Simulation summary

compound; symmetry; case; functional; remark; result
MnFeGe2; P4/mmm; -2.25% biaxial strain in the (100) plane; DFT-PBEsol; -; V/N 11.7 Å3/atom
AuRh7; Fm-3m; -2.4% uniaxial strain along [110]; DFT (r2SCAN); -; V/N 14.0 Å3/atom
MoCr2C; Cmcm; -; DFT (r2SCAN); -; E_form 0.07 eV per atom
Ba8Cd3Cu3Zn2; P1; -; DFT (r2SCAN); -; "ρ_calc 5.026 g cm⁻³; mean nearest-neighbor separation 2.957 Å; cell parameter a 6.979 Å; b-axis lattice constant 6.996 Å; cell parameter along the c axis 12.78 Å; mean first-shell distance at the Cd site 2.793 Å"
PbB2HfO6; R-3; -; DFT (r2SCAN); -; θ_D from the mean sound velocity 393.1 K
In2Al2STe3; P3m1; +2% biaxial strain in the (0001) plane; HSE06+D3; -; out-of-plane strain ε_⊥ for the (0001) orientation -1.294 %
C3H12GaN; R3m; at 6 GPa; r2SCAN+D4; doubtful; directional harmonic mean hole mass ⟨1/m_h*⟩⁻¹ 1.067 m_0
C9H14F6N2O4; P21; -; rVV10; -; mean first-shell distance at the F site 1.368 Å